r²SCAN predicts that an H atom (neighbours Zn at 1.69 Å (which has 4 O), In at 2.18 Å (5 O); nearest O at 2.27 and 2.44 Å) with the most spin in its sphere at interstitial H (charge 0; as H on metal; nearest metals Zn at 1.7 Å, In at 2.2 Å, Zn at 2.5 Å, Ga at 2.8 Å and In at 3.1 Å) in low-density non-crystalline InGaZnO$_4$ (mass density 5.24 g/cm³) (remark: a learned potential made the glass; the structure isn't a minimum in HSE06; this form is never the stable one in HSE06) has a local s spin magnetization inside the PAW sphere of 0.183 electrons.